compound; space group; method; result; measured
Li2Ga2GeS6; Fdd2; HSE; computed E_g 3.77 eV; band gap 3.51 eV (orthorhombic, 300 K)
Gd2Os; I4/mmm; r²SCAN+rVV10; volume per atom 25.6 Å^3/atom; -
La24Cu21Sb32(0001) surface; R3; r²SCAN; surface formation energy 1.04 J/m^2; -
Mn4OsPd27(210) surface; Pm-3m; r²SCAN; surface formation energy 1.90 J/m^2; -